{"formula": "hydroxylated MgO(111) with 6.6 of its 13.1 bridging OH groups per nm² replaced by Br", "case": "0.92 nm² surface cell", "xc": "r2SCAN+rVV10", "remark": "a rebuilt layer, which a real surface needn't reach; from a provisional projection", "bond-averaged Br-Mg ICOHP for added Br atoms with Mg coordination number 1 [eV]": -1.80, "mean Br-Mg bond order (ICOBI) for added Br bonded to 1 Mg": 0.30}